compound & symmetry & system & method & remark & result \\
\hline
cubic chromium mononitride(001) surface & - & - & DFT-r2SCAN & - & surface energy γ 1.77 J/m^2 \\
GeOsS & Pmn21 & - & r2SCAN+rVV10 & - & heat of formation -0.32 eV atom⁻¹ \\
CdAuPd2 & P4/mmm & - & DFT-r2SCAN & - & heat of formation -0.35 eV atom⁻¹ \\
HgCdTe2 & F-43m & - & r2SCAN+rVV10 & - & V/N 34.7 Å^3/atom \\
Sr2ZrGeO6 & Fm-3m & - & PBE0 & - & calculated minimum direct band gap 6.74 eV; calculated Eg (with SOC) 6.71 eV; ρ_calc 5.84 g/cm3; energy relative to the most stable decomposition products 26 meV per atom \\
DyMnO3 (dysprosium manganite) & P63cm & - & r2SCAN+U & 4f moments left out; the magnetic order is undecided & largest atom-resolved magnetic moment 3.27 Bohr magnetons; saturation magnetization 0.25 T; energy by which FM order is favored over the best competing order -17 meV per magnetic atom \\
CaO2 (calcium peroxide) & C2/c & (10-1) surface & DFT-r2SCAN & - & valence band maximum below the vacuum level 5.02 eV \\
phenacite (beryllium silicate) & - & temperature: 300 & DFT-r2SCAN & - & κph ∥ c (300 K, BTE, r2SCAN) 81.01 W m-1 K-1 \\
TiBi3O7 & C2221 & - & DFT-r2SCAN & - & ωp,mid/ωp,max (principal values) 0.72; flat-surface solar absorptance 79 %; visible light transmittance of a film 10 nm thick 81 %; plasmonic figure of merit −ε′/ε″ at 633 nm 0.00; reflectance at 633 nm 17 %; reflectance contrast between polarisations at 633 nm 3 points \\
ZnPdO3 & R-3 & (0001) surface & r2SCAN+rVV10 & - & surface energy γ 0.77 J/m^2 \\
Ni2Ta3Ge & Fd-3m & - & DFT-r2SCAN & - & V/N 14.7 Å^3/atom \\
ZnMgBr4(111) surface & Cmcm & - & DFT-r2SCAN & - & surface energy γ 0.14 J/m^2 \\